First-principles data

crystal & space group & system & functional & remark & result & expt. \\
\hline
rhombohedral NiAg & R-3m & +1.5% uniaxial strain along [0001] & WC & - & mean Fermi speed 3.092 10⁵ m/s & - \\
orthorhombic ZnGePSb & Pmm2 & on the lattice of ZnSiPSb & PBE & - & mean Fermi speed 3.769 10⁵ m/s & - \\
rhombohedral InGaNSb & R3m & -1% biaxial strain in the (0001) plane & r2SCAN+D3(BJ) & doubtful & mean Fermi speed 5.214 10⁵ m/s & - \\
hexagonal ZrN (zirconium nitride) & P63/mmc & on the lattice of NbN & LAK & doubtful & mean Fermi speed 5.042 10⁵ m/s & - \\
rhombohedral AgZn & R-3m & - & WC & doubtful & mean Fermi speed 11.96 10⁵ m/s & - \\
orthorhombic BaGe (barium monogermanide) & Cmcm & -2% uniaxial strain along [001] & PBEsol & doubtful & mean Fermi speed 3.018 10⁵ m/s & - \\
orthorhombic CoRu & Cmcm & - & optB88-vdW & doubtful & mean Fermi speed 2.465 10⁵ m/s & - \\
BaPtSn & P-6m2 & - & PBEsol & doubtful & mean Fermi speed 4.276 10⁵ m/s & - \\
trigonal SbBP2 & P3m1 & on the lattice of AlBP2 & PBEsol & doubtful & mean Fermi speed 5.753 10⁵ m/s & - \\
cubic NiCu & Pm-3m & on the lattice of NiAl & PBE & - & mean Fermi speed 1.986 10⁵ m/s; highest spin moment of any atom 0.220 μ_B & - \\
rhombohedral antimony & R-3m & at 4.5 GPa & PBEsol & - & mean Fermi speed 6.982 10⁵ m/s; temperature of fusion (T_fus) 714.8 K & Sb (R-3m) at ambient pressure: melting point 630 °C, or 903 K (rounded to nearest 10 C) \\
Li2InSn & Fm-3m & at 6 GPa & LDA & doubtful & mean Fermi speed 11.83 10⁵ m/s & - \\
AuCu3-type ScIn3 & Pm-3m & - & LDA & doubtful & mean Fermi speed 5.913 10⁵ m/s & - \\
cubic CoNi2 & Fm-3m & - & optB86b-vdW & - & mean Fermi speed 1.339 10⁵ m/s; degree of spin polarisation around E_F -79.22 %; highest spin moment of any atom 1.728 μ_B & - \\
NiAs-type nickel(II) telluride & - & - & LDA & - & mean Fermi speed 5.033 10⁵ m/s & - \\
PtHg2 & P4/mmm & +3% uniaxial strain along [110] & MS2 & doubtful & mean Fermi speed 9.492 10⁵ m/s & - \\